Simulation summary

Hf2MnIr (Fm-3m), neutral V_Mn defect, pure-element reservoirs, 32-atom supercell / AM05 (remark: doubtful: it includes the strain energy of another functional's geometry) / E_form 0.76 eV
Mg2Zn5O7 (R-3m), Al_Zn defect (site 2 of 3), 20% Al doping / SCAN0 (remark: doubtful) / net spin magnetization integrated over the cell 0.125 Bohr magnetons / maximum local spin moment 0.047 Bohr magnetons